Calculated properties

With HSE06, we obtain for GdInO3 (P63cm) a calculated minimum direct energy gap of 3.67 eV and a calculated band gap with SOC of 3.42 eV.
With HSE06, we obtain for SnSe2 (No. 29) a calculated minimum direct energy gap of 2.05 eV. Experimentally, SnSe2 (phase not stated) has a smallest direct gap of 1.97 eV (single crystal, 77 K, allowed direct transitions, n-type, optical absorption).